Computed values

1. clean W(110) surface, reaction Hf(MeCp)2Me2 → C14H19Hf* + H* (by C-H scission; Hf(MeCp)2Me2 = dimethylbis(methylcyclopentadienyl)hafnium) at a full inhibitor layer of acetic acid (bound by AcOH → C2H3O2* + ½ H2; 7.4 per nm²), 1.48 nm² cell, gas at 10 Pa: transition-state theory on r2SCAN+rVV10 (remark: not checked against measurements; from a constrained structure, not a true saddle; the inhibitors move aside, over an unknown barrier; with estimated vibrations) Arrhenius parameter E$_{a}$ for the rate constant from the adsorbed state at 250 °C 4.44 eV, base-10 logarithm of the Arrhenius A factor for reaction from the adsorbed precursor state in s⁻¹ at 250 °C 11.3, log10 of the first-order rate constant for reaction of the adsorbed species, in s⁻¹, at 250 °C -31.4, log10 of the reaction probability per impingement at T = 250 °C -46.3
2. a-HfO$_{2}$ with a surface OH coverage of 6.7 per nm², reaction O-H* + ZrCp(NMe2)3 → O-Zr(C5H5)(NMe2)2* + HNMe2 (ZrCp(NMe2)3 = (cyclopentadienyl)tris(dimethylamido)zirconium) at a full inhibitor layer of butanethiol (bound by BuSH + OH* → C4H9S* + H2O; 3.3 per nm²), less one molecule per cell,, 1.19 nm² cell, gas at 10 Pa: transition-state theory on ωB97M-V//r2SCAN+rVV10 (remark: not checked against measurements; an unconfirmed saddle; one patch of a glass that a learned potential made; with estimated vibrations) Arrhenius parameter E$_{a}$ for the rate constant from the adsorbed state at 250 °C 0.35 eV, log10 of the first-order rate constant for reaction of the adsorbed species, in s⁻¹, at 250 °C 7.0, log10 of the backward rate constant (s⁻¹) at 250 °C 5.2, log10 of the reaction probability per impingement at T = 250 °C -2.2